Calculated properties

lanthanum and molybdenum co-doped ZrO₂, antipolar orthorhombic phase (Pbca), at 12.5% and 6.25% of cation sites, respectively, σ = 0, single SQS configuration, Zr₂₆La₄Mo₂O₆₄ / r²SCAN (remark: not checked against measurements) / shortest lattice parameter of the pseudocubic cell 5.134 angstrom / intermediate-length cell edge in the pseudocubic setting 5.171 angstrom / longest pseudocubic lattice constant 5.331 angstrom
antipolar orthorhombic (Pbca) Hf0.5Zr0.5O2 with Lu on 6.25% of the cation sites and compensating vacancies on 1.56% of the O sites, clamped to the polar phase's (001) plane at -2% biaxial strain, in its own lowest orientation, one quasi-random Hf15Zr15Lu2O63 cell / r²SCAN+rVV10 (remark: not checked against measurements) / shortest lattice parameter of the pseudocubic cell 4.950 angstrom / intermediate-length cell edge in the pseudocubic setting 5.150 angstrom / longest pseudocubic lattice constant 5.257 angstrom
non-polar orthorhombic (Pbcn) HfO2 with La on 12.5% of the cation sites and compensating vacancies on 3.12% of the O sites, with the dopants clustered on neighbouring sites, Hf₂₈La₄O₆₂ supercell, zero stress / GGA-PBEsol (remark: not checked against measurements) / shortest lattice parameter of the pseudocubic cell 5.010 angstrom / intermediate-length cell edge in the pseudocubic setting 5.224 angstrom / longest pseudocubic lattice constant 5.653 angstrom
Hf₀.₅Zr₀.₅O₂ in the centrosymmetric orthorhombic Pbcn structure with scandium substituting for 6.25% of the cations and chlorine for 3.12% of the anions, σ = 0, single SQS configuration, Hf₁₅Zr₁₅Sc₂O₆₂Cl₂ / r²SCAN+rVV10 (remark: not checked against measurements) / shortest lattice parameter of the pseudocubic cell 4.978 angstrom / intermediate-length cell edge in the pseudocubic setting 5.226 angstrom / longest pseudocubic lattice constant 5.721 angstrom
calcium and tungsten co-doped ZrO₂, antipolar orthorhombic phase (Pbca), at 6.25% and 6.25% of cation sites, respectively, σ = 0, single SQS configuration, Zr₂₈Ca₂W₂O₆₄ / LDA (remark: not checked against measurements) / shortest lattice parameter of the pseudocubic cell 4.991 angstrom / intermediate-length cell edge in the pseudocubic setting 5.038 angstrom / longest pseudocubic lattice constant 5.205 angstrom
t-ZrO₂ (space group P42/nmc) with 3.12% Sr on cation sites, 1.56% compensating V_O and 3.12% uncompensated V_O, each per O site, σ = 0, single SQS configuration, Zr₃₁SrO₆₁ / GGA-PBEsol (remark: not checked against measurements; the tetragonal cell is distorted, and is tetragonal only on average; the atoms moved further after the cell was relaxed, which leaves some stress) / shortest lattice parameter of the pseudocubic cell 5.085 angstrom / intermediate-length cell edge in the pseudocubic setting 5.090 angstrom / longest pseudocubic lattice constant 5.163 angstrom
lanthanum and tungsten co-doped Hf₀.₅Zr₀.₅O₂, antipolar orthorhombic phase (Pbca), at 6.25% and 3.12% of cation sites, respectively, σ = 0, single SQS configuration, Zr₁₅Hf₁₄La₂WO₆₄ / GGA-PBEsol (remark: not checked against measurements) / shortest lattice parameter of the pseudocubic cell 5.047 angstrom / intermediate-length cell edge in the pseudocubic setting 5.096 angstrom / longest pseudocubic lattice constant 5.254 angstrom
calcium and tungsten co-doped ZrO₂, antipolar orthorhombic phase (Pbca), at 3.12% and 3.12% of cation sites, respectively, σ = 0, single SQS configuration, Zr₃₀CaWO₆₄ / LDA (remark: not checked against measurements) / shortest lattice parameter of the pseudocubic cell 4.988 angstrom / intermediate-length cell edge in the pseudocubic setting 5.034 angstrom / longest pseudocubic lattice constant 5.210 angstrom
antipolar orthorhombic (Pbca) ZrO2 with La on 12.5% of the cation sites and compensating vacancies on 3.12% of the O sites, clamped to the polar phase's (001) plane at +2% biaxial strain, in its own lowest orientation, one quasi-random Zr28La4O62 cell / LDA (remark: not checked against measurements) / shortest lattice parameter of the pseudocubic cell 5.021 angstrom / intermediate-length cell edge in the pseudocubic setting 5.195 angstrom / longest pseudocubic lattice constant 5.308 angstrom
monoclinic P21/c ZrO₂ co-doped with Mg (6.25%) and Ta (12.5%) on the cation sublattice, σ = 0, single SQS configuration, Zr₂₆Ta₄Mg₂O₆₄ / r²SCAN (remark: not checked against measurements) / shortest lattice parameter of the pseudocubic cell 5.121 angstrom / intermediate-length cell edge in the pseudocubic setting 5.192 angstrom / longest pseudocubic lattice constant 5.306 angstrom
tetragonal (P42/nmc) phase of ZrO₂ doped with Lu on 6.25% of cation sites, with 1.56% of the O sites vacant for charge compensation, -2% biaxial strain relative to the polar phase's (111) plane, lowest-energy orientation for this phase, one Zr₃₀Lu₂O₆₃ SQS cell / LDA (remark: not checked against measurements) / shortest lattice parameter of the pseudocubic cell 5.015 angstrom
polar orthorhombic (Pca21) ZrO2 with Ga on 12.5% of the cation sites and compensating vacancies on 3.12% of the O sites, clamped to the polar phase's (001) plane at +2% biaxial strain, in its own lowest orientation, one quasi-random Zr28Ga4O62 cell / GGA-PBEsol (remark: not checked against measurements; the best-oriented polar phase is strongly distorted) / shortest lattice parameter of the pseudocubic cell 4.979 angstrom / intermediate-length cell edge in the pseudocubic setting 5.137 angstrom / longest pseudocubic lattice constant 5.354 angstrom
magnesium and tantalum co-doped HfO₂, antipolar orthorhombic phase (Pbca), at 6.25% and 12.5% of cation sites, respectively, σ = 0, single SQS configuration, Hf₂₆Ta₄Mg₂O₆₄ / r²SCAN (remark: not checked against measurements) / shortest lattice parameter of the pseudocubic cell 4.983 angstrom / intermediate-length cell edge in the pseudocubic setting 5.045 angstrom / longest pseudocubic lattice constant 5.207 angstrom
tetragonal ZrO₂:Mg,W (P42/nmc, 6.25% Mg and 6.25% W relative to all cations), σ = 0, single SQS configuration, Zr₂₈Mg₂W₂O₆₄ / LDA (remark: not checked against measurements; the tetragonal cell is distorted, and is tetragonal only on average) / shortest lattice parameter of the pseudocubic cell 5.024 angstrom / intermediate-length cell edge in the pseudocubic setting 5.033 angstrom / longest pseudocubic lattice constant 5.160 angstrom
antipolar o-ZrO₂ (Pbca), εxx = εyy = +1% referred to the polar phase's (101) plane, this phase's own lowest-energy orientation / LDA (remark: not checked against measurements) / shortest lattice parameter of the pseudocubic cell 5.005 angstrom / intermediate-length cell edge in the pseudocubic setting 5.066 angstrom / longest pseudocubic lattice constant 5.228 angstrom
HfO₂:Y (Pca2₁, 6.25% cation-site substitution, 1.56% of O sites vacant for charge balance), +3% biaxial strain relative to the polar phase's (001) plane, lowest-energy orientation for this phase, one Hf₃₀Y₂O₆₃ SQS cell / LDA (remark: not checked against measurements) / shortest lattice parameter of the pseudocubic cell 4.895 angstrom / intermediate-length cell edge in the pseudocubic setting 5.142 angstrom / longest pseudocubic lattice constant 5.350 angstrom
tetragonal HfO₂:Mg,Nb (P42/nmc, 3.12% Mg and 6.25% Nb relative to all cations), σ = 0, single SQS configuration, Hf₂₉Nb₂MgO₆₄ / r²SCAN (remark: not checked against measurements; the tetragonal cell is distorted, and is tetragonal only on average) / shortest lattice parameter of the pseudocubic cell 5.057 angstrom / intermediate-length cell edge in the pseudocubic setting 5.080 angstrom / longest pseudocubic lattice constant 5.223 angstrom
antipolar orthorhombic (Pbca) Hf0.5Zr0.5O2 with Sc on 12.5% of the cation sites and W on 6.25% of the cation sites, stress-free, one quasi-random Hf13Zr13Sc4W2O64 cell / GGA-PBEsol (remark: not checked against measurements) / shortest lattice parameter of the pseudocubic cell 4.990 angstrom / intermediate-length cell edge in the pseudocubic setting 5.045 angstrom / longest pseudocubic lattice constant 5.215 angstrom
Hf₀.₅Zr₀.₅O₂:Ba (Pca2₁, 3.12% cation-site substitution, 1.56% of O sites vacant for charge balance), -3% biaxial strain relative to the polar phase's (001) plane, lowest-energy orientation for this phase, one Zr₁₆Hf₁₅BaO₆₃ SQS cell / GGA-PBEsol (remark: not checked against measurements) / shortest lattice parameter of the pseudocubic cell 4.886 angstrom / intermediate-length cell edge in the pseudocubic setting 5.104 angstrom / longest pseudocubic lattice constant 5.318 angstrom
ZrO₂:Sc (12.5 cat%) in the monoclinic P21/c phase with compensating V_O on 3.12% of sites, 0% biaxial strain relative to the polar phase's (001) plane, lowest-energy orientation for this phase, one Zr₂₈Sc₄O₆₂ SQS cell / LDA (remark: not checked against measurements) / shortest lattice parameter of the pseudocubic cell 5.025 angstrom / intermediate-length cell edge in the pseudocubic setting 5.148 angstrom / longest pseudocubic lattice constant 5.262 angstrom
antipolar orthorhombic (Pbca) Hf0.5Zr0.5O2 with Ca on 6.25% of the cation sites and compensating vacancies on 3.12% of the O sites, clamped to the polar phase's (001) plane at 0% biaxial strain, in its own lowest orientation, one quasi-random Hf15Zr15Ca2O62 cell / LDA (remark: not checked against measurements) / shortest lattice parameter of the pseudocubic cell 5.002 angstrom / intermediate-length cell edge in the pseudocubic setting 5.044 angstrom / longest pseudocubic lattice constant 5.201 angstrom
HfO₂ + 12.5 at.% Gd (cation basis), orthorhombic Pbca, antipolar, with 3.12% of O sites empty to balance the dopant charge, -2% biaxial strain relative to the polar phase's (001) plane, lowest-energy orientation for this phase, one Hf₂₈Gd₄O₆₂ SQS cell / LDA (remark: not checked against measurements) / shortest lattice parameter of the pseudocubic cell 4.923 angstrom / intermediate-length cell edge in the pseudocubic setting 5.094 angstrom / longest pseudocubic lattice constant 5.233 angstrom
polar orthorhombic (Pca21) HfO2 with Y on 6.25% of the cation sites and Ta on 6.25% of the cation sites, clamped to the polar phase's (001) plane at 0% biaxial strain, in its own lowest orientation, one quasi-random Hf28Y2Ta2O64 cell / LDA (remark: not checked against measurements) / shortest lattice parameter of the pseudocubic cell 4.989 angstrom / intermediate-length cell edge in the pseudocubic setting 5.009 angstrom / longest pseudocubic lattice constant 5.189 angstrom
monoclinic P21/c Hf₀.₅Zr₀.₅O₂ co-doped with Ba (3.12%) and W (3.12%) on the cation sublattice, σ = 0, single SQS configuration, Hf₁₅Zr₁₅BaWO₆₄ / r²SCAN (remark: not checked against measurements) / shortest lattice parameter of the pseudocubic cell 5.158 angstrom / intermediate-length cell edge in the pseudocubic setting 5.225 angstrom / longest pseudocubic lattice constant 5.310 angstrom